zinc indium gallium oxide (ZnInGaO4) [R3m], arsenic-for-oxygen substitution, ordered cell, site: O (nearest neighbors 1 Ga, 3 Zn), charge state: -1, defect conc.: 1e20 cm^-3, carrier scattering excluded | PBEsol (partly with r²SCAN force constants) + T-matrix and Boltzmann transport (remark: the same calculation in r2SCAN missed its lab check on dopants that give free carriers; the defect's scattering is probably a little low; the change in the bonds probably reaches beyond the atoms calculated; the real, disordered material conducts heat much less well) | average rate of phonon scattering by defects at 0.5 THz from bond-stiffness changes alone 0.038 ns⁻¹ | average rate of phonon scattering by defects at 1 THz from bond-stiffness changes alone 0.79 ns⁻¹ | average rate of phonon scattering by defects at 1.5 THz from bond-stiffness changes alone 7.2 ns⁻¹ | average rate of phonon scattering by defects at 2 THz from bond-stiffness changes alone 71 ns⁻¹ | average rate of phonon scattering by defects at 3 THz from bond-stiffness changes alone 80 ns⁻¹ | average rate of phonon scattering by defects at 4 THz from bond-stiffness changes alone 86 ns⁻¹
β-Ga2O3 [C2/m], tungsten-for-gallium substitution, octahedral Ga site, charge state +2, 1 unpaired electron, no phonon–free-carrier scattering, 1×10²⁰ cm⁻³ | HSE06 (partly with r²SCAN force constants) + T-matrix and Boltzmann transport (remark: the same calculation in r2SCAN missed its lab check on dopants that give free carriers; the defect's scattering is probably a little low; leaves out scattering by the defect's spin or reorientation; the longest shear waves are probably too slow) | average rate of phonon scattering by defects at 1 THz from bond-stiffness changes alone 0.26 ns⁻¹
alpha-Al2O3 [R-3c], H on O's site, charge -2, 1 unpaired electron, H relaxed off the site, like an interstitial beside a vacancy, no free-carrier scattering, 1e20 defects/cm³ | PBEsol (partly with r²SCAN force constants) + T-matrix and Boltzmann transport (remark: the same calculation in r2SCAN missed its lab check on dopants that give free carriers; the defect's scattering is probably a little low; leaves out scattering by the defect's spin or reorientation) | average rate of phonon scattering by defects at 2 THz from bond-stiffness changes alone 9.8 ns⁻¹ | average rate of phonon scattering by defects at 3 THz from bond-stiffness changes alone 310 ns⁻¹ | average rate of phonon scattering by defects at 4 THz from bond-stiffness changes alone 230 ns⁻¹ | average rate of phonon scattering by defects at 6 THz from bond-stiffness changes alone 210 ns⁻¹ | average rate of phonon scattering by defects at 8 THz from bond-stiffness changes alone 190 ns⁻¹ | average rate of phonon scattering by defects at 12 THz from bond-stiffness changes alone 210 ns⁻¹
indium nitride (InN), vanadium-for-indium substitution, charge +2, defect conc. 1E20 cm-3, w/o free-carrier scattering | HSE06 (partly with r²SCAN force constants) + T-matrix and Boltzmann transport (remark: the same calculation in r2SCAN missed its lab check on dopants that give free carriers; the defect's scattering is probably a little low; the change in the bonds probably reaches beyond the atoms calculated; from a small supercell, whose images affect the defect strongly) | average rate of phonon scattering by defects at 0.5 THz from bond-stiffness changes alone 0.0086 ns⁻¹ | average rate of phonon scattering by defects at 1 THz from bond-stiffness changes alone 0.17 ns⁻¹ | average rate of phonon scattering by defects at 1.5 THz from bond-stiffness changes alone 1.1 ns⁻¹ | average rate of phonon scattering by defects at 2 THz from bond-stiffness changes alone 4.8 ns⁻¹ | average rate of phonon scattering by defects at 3 THz from bond-stiffness changes alone 42 ns⁻¹ | average rate of phonon scattering by defects at 4 THz from bond-stiffness changes alone 66 ns⁻¹